RPA, on RPBE's structures predicts that the (111) face of L12 LaPd3 has an E_ads^RPA(CO) of -1.02 eV.
PBEsol predicts that Pd in Fm-3m has a magnetic moment per atom of 0.00 μB per atom.
r²SCAN+U predicts that Cu3Co3Te2O12 in I213 has a cell volume per atom of 11.0 Å3/atom.
r2SCAN gives Ni2CoSe4 (nickel cobalt selenide) in C2/m an incompressibility of 85 GPa.
the study of doping limits (r²SCAN+rVV10, against HSE06's band edges) predicts that InSiTe3 in R-3 has an E_F − E_V at the p-type doping limit of 0.13 eV, an upper limit of the Fermi level under n-type doping, measured down from the CBM of -0.25 eV and a lower of the n-type and p-type doping limits of -0.25 eV.
r²SCAN+rVV10 gives Ca2ZnAsN in P21/m a formation energy per atom of -1.07 eV atom⁻¹.
r2SCAN predicts that the (301) face of Hf2Zr3N4 (hafnium zirconium nitride) in C2/m has a vacuum work function of 2.68 eV.
HSE06 predicts that IrSbSe4 in C2/m has a computed band gap E_g of 1.22 eV.
r2SCAN predicts that BaNi2Ge2 (barium nickel germanide) in I4/mmm has a volumetric mass density of 6.54 g/cm3, an energy relative to competing phases of 31 meV atom⁻¹, a cohesive energy of the solid of 4.30 eV atom⁻¹ and a D(E_F) of 0.52 per eV per atom.
r²SCAN+rVV10 predicts that the (111) face of SiF4 in I-43m has a specific surface energy of 0.13 J m⁻².
r2SCAN gives the (311) face of tau-boride Ni20AlB14 (no spin) a vacuum work function of 5.23 eV.
RPBE gives the (0001) face of DyMn6Ge6 (dysprosium manganese germanide) in P6/mmm (slab: large) a hydrogen adsorption energy calculated with the RPBE functional of -0.70 eV, a nitrogen adsorption energy calculated with the RPBE functional of -0.72 eV and a hydrogen adsorption energy minus nitrogen adsorption energy calculated with the RPBE functional of 0.013 eV.
r2SCAN predicts that KCuTe2 (potassium copper telluride) in P4/nmm has a magnetic moment per atom of 0.00 μB per atom.
r2SCAN gives the (113) face of Ca5Rh14B10 (calcium rhodium boride) in Fmmm a vacuum work function of 3.72 eV.
r2SCAN gives Mg2Ga2Se3S2 in P-3m1 a volumetric mass density of 4.01 g/cm3, an energy relative to competing phases of 5 meV atom⁻¹ and a cohesive energy of the solid of 3.64 eV atom⁻¹.
r2SCAN predicts that A15 Ta3Sn (no spin) has a formation energy per atom of -0.08 eV atom⁻¹.
r2SCAN gives the (112) face of Ag3AuCd intermetallic in P21/m a specific surface energy of 0.93 J m⁻².
r2SCAN predicts that Ta2Mo3 in I4/mmm has a volumetric mass density of 13.13 g/cm3, an energy relative to competing phases of -4 meV atom⁻¹, a cohesive energy of the solid of 6.76 eV atom⁻¹ and a D(E_F) of 0.55 per eV per atom.
In experiments on HfSiO4 (amorphous), the band gap is 6.0 eV. evGW0 gives HfSiO4 in I41/amd a computed band gap E_g of 8.57 eV.
r²SCAN+rVV10 predicts that ordered EuMg0.5Zn0.5 in P4/mmm has an incompressibility of 31 GPa.
r²SCAN+rVV10 predicts that CuHgAuSnTe4 in I-4 has an incompressibility of 52 GPa.
r2SCAN predicts that Ti4GaSi7 in I-4m2 has a formation energy per atom of -0.55 eV atom⁻¹.
r2SCAN gives a neutral Ga vacancy in Hf2GaC in P63/mmc a total magnetic moment change ΔM upon vacancy formation of 0.00 μB.
r2SCAN gives AgMnF5 (silver manganese fluoride) in C2/c a cell volume per atom of 13.9 Å3/atom.